DFT results

Q: What does r2SCAN on HSE06 geometries give for Zn on Si's site next to a vacancy of Si in diamond cubic Si (Fd-3m) (charge -1, spin 1/2, about Cs symmetry, nucleus: Si with 3 Si at 2.36 to 2.40 Å and 1 Zn at 2.72 Å, 4.13 Å from the atom with the most spin, mean of 2 alike) (remark: rough, as it's sensitive to the k-mesh; the isotropic part lacks core polarization)?
A: The ²⁹Si isotropic hf coupling (Axx + Ayy + Azz)/3 is -60.3 MHz and the silicon-29 dipolar hyperfine coupling constant (A∥ − A_iso)/2 is -4.85 MHz.